LiScRh₄Ga₂(022̄1) surface (space group R3̄m) / DFT (r2SCAN) / work function 3.8 eV
Ag₂PtS₃ (space group C2/m) / r²SCAN+rVV10 / magnetic moment per atom 0.0 Bohr magnetons per atom
Zr₅Sb₃N (space group P6₃/mcm) / DFT (r2SCAN) / mass density 7.82 g/cm3 / signed distance to the hull of all other phases (positive above) 30 meV/atom / cohesive energy (E_coh) 5.58 eV atom⁻¹ / electronic DOS g(E_F) 0.64 per eV per atom
Sc₂CS (space group P6₃/mmc) / hybrid DFT (HSE06) / computed E_gap 0.4 eV
Y₂Mg₂O₅ (space group Pnnm) / r²SCAN+U / cell volume per atom 13 Å³/atom
Mg₃Be₈Al₆Ge₂N₁₆ (space group P3̄m1) / derived from a search for surface states (r²SCAN) / surface band gap as a percentage of the bulk gap at the semi-local level 100 %
Tl₃VO₄ (space group I4̄3m) / DFT (LDA) / formation energy per atom -1.6 eV atom⁻¹
CsScHf3N5 (space group R3m) / DFT (r2SCAN) / magnetic moment per atom 0.0 Bohr magnetons per atom
Cs₃Ga₁₃As₁₀ (space group R3̄) / DFT (r2SCAN) / mass density 5.34 g/cm3 / signed distance to the hull of all other phases (positive above) 40 meV/atom / cohesive energy (E_coh) 3.01 eV atom⁻¹
Ta₂C(102) surface (space group Pbcn) / DFT (r2SCAN) / specific surface energy 3.2 J m-2
Ga2GeS (space group I-42d) / DFT (r2SCAN) / mass density 4.59 g/cm3 / signed distance to the hull of all other phases (positive above) 9 meV/atom / cohesive energy (E_coh) 3.50 eV atom⁻¹
CaW₃N₆ (space group P6₃/mcm) / DFT (r2SCAN) / mass density 8.43 g/cm3 / signed distance to the hull of all other phases (positive above) 303 meV/atom / cohesive energy (E_coh) 5.90 eV atom⁻¹ / electronic DOS g(E_F) 0.66 per eV per atom